First-principles data

CuTa2O6 (P-421m) was studied in HSE06 (remark: doubtful: it includes the strain energy of another functional's geometry), where its energy relative to the P42/mnm order equals 0.218 meV/atom.